Calculated properties

| Crystal | Symmetry | System | Theory | Remark | Surface energy γ [J/m2] |
|---|---|---|---|---|---|
| (100) CCl$_{2}$N$_{2}$Sr$_{2}$ surface | C2/m, monoclinic | 9.5 Å thick film | MACE-MPA-0 (machine-learned potential) | - | 0.74 |
| AgAl | I41/amd | (001) surface, 12.5 Å film | EAM (force field) | - | 1.00 |
| IrCu5 | C2/m | (100) surface, 6.3 Å film | DFT (PBE) | doubtful: it includes the strain energy of another functional's geometry | 1.45 |
| (110) MnPtSb surface | F-43m, cubic | 4.4 Å thick film | DFT (PBE) | - | 0.98 |